TaAlO<sub>4</sub> [I4<sub>1</sub>md] | SevenNet-0 (machine-learned potential) | formation energy from the elements -2.93 eV/atom
NaBaCePO6 [F-43m] | MACE-MPA-0 (machine-learned potential) | formation energy from the elements -2.63 eV/atom
AlZn<sub>2</sub>CuSe<sub>4</sub> [I-42m] | PET-OMat-S (machine-learned potential) | formation energy from the elements -0.67 eV/atom
Zn<sub>3</sub>CdSeTe<sub>3</sub> [P3m1] | PBE+D3(BJ) (remark: doubtful: it includes the strain energy of another functional's geometry) | formation energy from the elements -0.39 eV/atom
Sn<sub>4</sub>As [I4/mmm] | LAK (remark: doubtful: it includes the strain energy of another functional's geometry) | formation energy from the elements 0.44 eV/atom
LaAgCs<sub>2</sub>Cl<sub>6</sub> [Fm-3m] | RPBE | formation energy from the elements -2.11 eV/atom
SnSiSe<sub>4</sub> [P2] | TPSS (remark: doubtful: it includes the strain energy of another functional's geometry) | formation energy from the elements -0.32 eV/atom
MgSnGe<sub>2</sub>N<sub>4</sub> [Cm] | MACE-MPA-0+D3(BJ) (machine-learned potential) | formation energy from the elements -0.26 eV/atom
rutile HfO<sub>2</sub> [P4<sub>2</sub>/mnm] | SevenNet-l3i5 (machine-learned potential) | formation energy from the elements -3.53 eV/atom; vs observed: HfO2 (phase not stated): formation enthalpy = -271.5 kcal/mol (298 K)
HgCdSeTe [I-4m2] | DFT-PBE | formation energy from the elements -0.34 eV/atom
TaSiC<sub>2</sub> [P6<sub>3</sub>mc] | PET-MAD-S 1.6 (machine-learned potential) | formation energy from the elements -0.04 eV/atom
WTi3O8 [C2/m] | SCAN (remark: doubtful: it includes the strain energy of another functional's geometry) | formation energy from the elements -3.02 eV/atom